Computed values

compound, space group, case, functional, remark, specific surface energy [J/m2]
V2Pt, "I4/mmm, #139", "(1 0 1) surface, d_slab = 12.9 Å", HSE12, doubtful: it includes the strain energy of another functional's geometry, 2.6